DFT results

We ran DFT-r2SCAN on Cs2NaFeC6N6 (P21/c, no. 14) and found that its d_NN(C–N) is 1.16 angstrom, its d_NN(Fe–C) is 1.91 angstrom, its d_NN(Na–N) is 2.46 angstrom and its d_NN(Cs–N) is 3.30 angstrom. When Bi2AgSc (P4/nmm, no. 129) is calculated with r2SCAN+rVV10, the d_NN(Ag–Bi) is 2.95 angstrom, the Bi–Bi nearest-neighbor distance is 3.10 angstrom and the d_NN(Sc–Bi) is 3.17 angstrom. When C15H9BrN6O8 (P-1, no. 2) is calculated with r2SCAN+rVV10, the d_NN(C–H) is 1.08 angstrom, the d_NN(O–N) is 1.22 angstrom, the d_NN(C–N) is 1.33 angstrom, the C–C nearest-neighbor distance is 1.35 angstrom and the d_NN(H–Br) is 2.62 angstrom. When PtRh4Ni4 (I4/mmm, no. 139) is calculated with DFT-r2SCAN, the Ni–Ni nearest-neighbor distance is 2.58 angstrom, the d_NN(Ni–Rh) is 2.61 angstrom and the d_NN(Rh–Pt) is 2.63 angstrom. We ran DFT-r2SCAN on Au3MgCa3 (Cmcm, no. 63) and found that its d_NN(Mg–Au) is 2.74 angstrom, its Au–Au nearest-neighbor distance is 2.89 angstrom and its d_NN(Ca–Au) is 3.07 angstrom. We ran r2SCAN+rVV10 on TiRb2Br5Cl (I4mm, no. 107) and found that its d_NN(Ti–Cl) is 2.33 angstrom, its d_NN(Ti–Br) is 2.51 angstrom and its d_NN(Rb–Br) is 3.64 angstrom. We ran DFT-r2SCAN on Ta2BAs (P63/mmc) and found that its d_NN(Ta–B) is 2.28 angstrom and its d_NN(Ta–As) is 2.65 angstrom. When ZnY2Te (R-3m, no. 166) is calculated with r2SCAN+rVV10, the d_NN(Y–Zn) is 2.95 angstrom and the d_NN(Y–Te) is 3.07 angstrom. When InY2La5 (Fmm2, no. 42) is calculated with DFT-r2SCAN, the La–La nearest-neighbor distance is 3.22 angstrom, the d_NN(Y–In) is 3.27 angstrom and the d_NN(La–In) is 3.57 angstrom. When Ag2Au8Sb (P4/mmm) is calculated with DFT-r2SCAN, the d_NN(Au–Sb) is 2.88 angstrom, the d_NN(Ag–Au) is 2.89 angstrom and the Au–Au nearest-neighbor distance is 2.89 angstrom. We ran r2SCAN+rVV10 on RuTlOCl4 (C2/m, no. 12) and found that its d_NN(Ru–O) is 1.84 angstrom, its d_NN(Ru–Cl) is 2.35 angstrom and its d_NN(Tl–Cl) is 3.05 angstrom. When Cu2Ni7La3 (R-3m, no. 166) is calculated with DFT-r2SCAN, the d_NN(Ni–Cu) is 2.48 angstrom, the Ni–Ni nearest-neighbor distance is 2.52 angstrom, the d_NN(La–Ni) is 2.90 angstrom and the d_NN(La–Cu) is 2.93 angstrom. When CuPdMgGe (F-43m, no. 216) is calculated with DFT-r2SCAN, the d_NN(Mg–Cu) is 2.67 angstrom, the d_NN(Mg–Pd) is 2.67 angstrom and the d_NN(Pd–Ge) is 2.67 angstrom. When CaPt4In (F-43m) is calculated with DFT-r2SCAN, the Pt–Pt nearest-neighbor distance is 2.68 angstrom, the d_NN(Ca–Pt) is 3.15 angstrom and the d_NN(Pt–In) is 3.15 angstrom. We ran r2SCAN+rVV10 on C6H12BO4N2Br (P1, no. 1) and found that its d_NN(H–N) is 1.02 angstrom, its d_NN(C–H) is 1.09 angstrom, its d_NN(C–O) is 1.28 angstrom, its d_NN(B–O) is 1.42 angstrom and its d_NN(H–Br) is 2.30 angstrom. When Ga3Ru2Y3 (Cmcm, no. 63) is calculated with DFT-r2SCAN, the d_NN(Ru–Ga) is 2.50 angstrom, the d_NN(Y–Ga) is 2.95 angstrom and the d_NN(Y–Ru) is 2.98 angstrom. We ran DFT-r2SCAN on WV8 (I4/mmm, no. 139) and found that its V–V nearest-neighbor distance is 2.57 angstrom and its d_NN(V–W) is 2.63 angstrom. We ran DFT-r2SCAN on Sc5Mg2Pd2Ga (P4/mbm) and found that its d_NN(Sc–Pd) is 2.67 angstrom, its d_NN(Sc–Ga) is 2.87 angstrom and its d_NN(Mg–Pd) is 3.09 angstrom. When CaMg2Au (Cmcm) is calculated with DFT-r2SCAN, the d_NN(Mg–Au) is 2.81 angstrom and the d_NN(Ca–Au) is 3.08 angstrom. We ran DFT-r2SCAN on Pd3Nb2S8 (Pbam, no. 55) and found that its d_NN(Pd–S) is 2.33 angstrom and its d_NN(Nb–S) is 2.43 angstrom. When CaTaRh2 (P4/mmm) is calculated with DFT-r2SCAN, the d_NN(Ta–Rh) is 2.67 angstrom and the d_NN(Ca–Rh) is 3.14 angstrom. When CaMnO2 (Fd-3m) is calculated with r2SCAN+U, the d_NN(Mn–O) is 2.27 angstrom and the d_NN(Ca–O) is 2.35 angstrom. We ran DFT-r2SCAN on Sc3P2Te (P63/mmc) and found that its d_NN(Sc–P) is 2.61 angstrom and its d_NN(Sc–Te) is 2.97 angstrom. We ran DFT-r2SCAN on LuP5O14 (C2/c, no. 15) and found that its d_NN(P–O) is 1.46 angstrom and its d_NN(Lu–O) is 2.23 angstrom.